Simulation summary

r2SCAN+rVV10 run on amorphous Al2SiO5, one triplet O2 molecule, at one cell's bottleneck, in a ring of 3 Al, 4 Si and 7 O atoms, centred 1.56 Å from the nearest atom of the undisturbed glass, closest contact O to O 2.28 Å (remark: not checked against measurements; a learned potential made the glass; bonds of the glass change; the search can miss sites where the gas takes an electron or reacts; counted from a lower form of the glass) finished: E_TS − E_min for diffusion (TS: highest point of the easiest path through the glass, min: lowest-energy site) = 2.19 eV
PBE0-D3(BJ) on r2SCAN+rVV10 geometries run on non-crystalline SiBCN with 8 atom % H (represented by Si28B24N54C8H10), one Kr atom, at one cell's bottleneck, in a ring of 8 Si, 3 B and 11 N atoms, centred 1.94 Å from the nearest atom of the undisturbed glass, closest contact Kr to H 2.37 Å (remark: not checked against measurements; the glass is a bond-switching model; counted from a lower form of the glass) finished: E_TS − E_min for diffusion (TS: highest point of the easiest path through the glass, min: lowest-energy site) = 2.32 eV
rev-vdW-DF2 on r2SCAN+rVV10 geometries run on a-InGaZnO4, one H2 molecule, at one cell's bottleneck, in a ring of 2 Ga, 1 In, 2 Zn and 5 O atoms, centred 1.55 Å from the nearest atom of the undisturbed glass, closest contact H to O 1.86 Å (remark: not checked against measurements; a learned potential made the glass; bonds of the glass change; for the intact gas, which may also react with the glass; the energy may include a settling of the glass) finished: E_TS − E_min for diffusion (TS: highest point of the easiest path through the glass, min: lowest-energy site) = 1.40 eV
r2SCAN+rVV10 run on a-Ga2O3, one H2O molecule (remark: not checked against measurements; a learned potential made the glass; for the intact gas, which may also react with the glass; may be too low, as a cell with no path isn't counted; in some cells the gas reacts beyond the saddle, or one of the path's saddles is unconfirmed, so the barrier may be too low, or a lower site may be missing) finished: barrier to diffusion (highest point of the easiest path through the glass, relative to the lowest site, median from one cell) = 2.61 eV, barrier to diffusion with zero-point energy (highest point of the easiest path through the glass, relative to the lowest site, median from one cell) = 2.62 eV
PBE0-D3(BJ) on r2SCAN+rVV10 geometries run on Si46N32C26H28 model of a-SiCN:H at 21 at% H, one Xe atom, at one cell's bottleneck, in a ring of 11 Si, 5 C and 6 N atoms, centred 1.83 Å from the nearest atom of the undisturbed glass, closest contact Xe to H 2.49 Å (remark: not checked against measurements; the glass is a bond-switching model; counted from a lower form of the glass) finished: E_TS − E_min for diffusion (TS: highest point of the easiest path through the glass, min: lowest-energy site) = 1.71 eV
rev-vdW-DF2 on r2SCAN+rVV10 geometries run on organosilicate glass (SiCOH) with one methyl group to three Si (modelled as Si30C10O55H30), one N2 molecule (remark: not checked against measurements; the glass is a bond-switching model; in some cells what the saddle joins is unconfirmed, or the top is approximate, as no saddle converged, or the barrier is only a lower bound for its path, or a structure isn't fully relaxed) finished: median diffusion activation energy E_D (5 cells, maximum along the most favourable pathway through the glass, measured from the most stable site) = 0.77 eV
r2SCAN+rVV10 run on amorphous Si44N62H26 (a model of SiN:H at 20 at.% H concentration), one NH3 molecule (remark: not checked against measurements; the glass is a bond-switching model; for the intact gas, which may also react with the glass; in some cells a lower path may be missing, or counted from a lower form of the glass) finished: median diffusion activation energy E_D (5 cells, maximum along the most favourable pathway through the glass, measured from the most stable site) = 2.58 eV, diffusion activation barrier E_D with zero-point vibrational energy (deepest well to the highest point on the easiest path through the amorphous matrix, median for 5 cells) = 2.55 eV
PBE0-D3(BJ) on r2SCAN+rVV10 geometries run on H12Si108 model of a-Si:H with 10% H, one NH3 molecule, at one cell's bottleneck, in a ring of 12 Si atoms, centred 2.25 Å from the nearest atom of the undisturbed glass, closest contact H to H 1.79 Å (remark: not checked against measurements; a learned potential made the glass; bonds of the glass change; for the intact gas, which may also react with the glass; another electronic state may be lower; a lower path may be missing; counted from a lower form of the glass) finished: E_TS − E_min for diffusion (TS: highest point of the easiest path through the glass, min: lowest-energy site) = 4.00 eV
PBE0-D3(BJ) on r2SCAN+rVV10 geometries run on a-C:H with 36 at.% H (modeled as C96H54), one triplet O2 molecule, at one cell's bottleneck, in a ring of 21 C atoms, centred 1.44 Å from the nearest atom of the undisturbed glass, closest contact O to H 1.94 Å (remark: not checked against measurements; the glass is a bond-switching model; the search can miss sites where the gas takes an electron or reacts; another electronic state may be lower) finished: E_TS − E_min for diffusion (TS: highest point of the easiest path through the glass, min: lowest-energy site) = 1.35 eV